- Cu2O (Fm-3m): r²SCAN formation energy 0.06 eV per atom; vs lab value: Cu2O (Pn-3m): formation enthalpy = -167.4 kJ/mol (298 K)
- C2SiV3 (P63/mmc): r²SCAN mean energy of a set of vacancies 1.05 eV